Simulation summary

compound, symmetry, case, functional, remark, result, lab value
Ca2SnO4, Imma, -, DFT-HSE06, -, computed maximum gap around the Fermi energy 3.741 eV; computed highest occupied to lowest unoccupied eigenvalue gap 3.741 eV, Ca2SnO4 (Pbam): band gap = 5.05 eV
AgGa2Se4, "P-42m, No. 111", "neutral vacancy on the selenium sublattice, 28-atom cell, from the pure elements", DFT-HSE06, doubtful: it includes the strain energy of another functional's geometry, formation energy E_f 0.50 eV, -
In3GaTeSe3, "Pm, No. 6", -, r2SCAN+D3(BJ), -, electron effective mass 0.12 m₀, -
Ti6AlAs2, P-62m, -, DFT-PBEsol, -, elastic constant C33 178.2 GPa; elastic constant C44 85.18 GPa; Voigt-Reuss-Hill Poisson ratio ν_VRH 0.280, -